PBEsol ΔSCF on r2SCAN+rVV10 geometries predicts that a Hf atom (in ClHf; bonded to Cl, and to 4 O of the surface) of the adsorbed product of the step O-H* + (O)2HfCl2* → (O)3HfCl* + HCl (earlier: HfCl4 binds at O-H and loses Cl as HCl, then the grafted group loses Cl as HCl to another O-H) on hydroxylated monoclinic HfO2(001), with 7.6 bridging OH per nm² (coverage 0.95 per nm²) (remark: not checked against measurements; the product may have lower forms; less sure for a transition metal in a compound) has a hafnium 4f7/2 core-electron binding energy shift (ΔCEBE) from Hf bonded to 4 Cl in gaseous HfCl₄ of -3.18 eV.